Computed values

When one impact of a neutral 25 eV H atom on bare (0001) surface of α-quartz SiO2, closed by siloxane bridges (incident along the normal, aimed at a point 0.1 Å from the highest Si atom, on a line that passes 1.57 Å from O at the top and 1.51 Å from O 0.1 Å below the top, slab at 0 K) is calculated with r²SCAN molecular dynamics (remark: the pseudopotentials make the closest collision's repulsion too low; one trajectory, not a mean), the H projectile depth at deepest penetration (from the topmost host atom, positive downward) is -0.06 angstrom, the closest-approach distance r_min of the projectile to any oxygen atom is 1.42 angstrom, the closest-approach distance r_min of the projectile to any silicon atom is 0.71 angstrom, the highest recoil energy among the slab's silicon atoms is 2.45 eV and the highest recoil energy among the slab's oxygen atoms is 1.07 eV.